DFT results

schafarzikite-type MgSb<sub>2</sub>O<sub>4</sub>, Te substitutional on Sb
functional: HSE06
(+/0) defect level above the top of the valence band: 2.69 eV
donor ionization energy (+/0): 0.73 eV
acceptor ionization energy (0/-): 2.74 eV
(0/-) defect level below the bottom of the conduction band: 0.69 eV
(-/3-) defect level above the top of the valence band: 3.34 eV
(-/3-) defect level below the bottom of the conduction band: 0.08 eV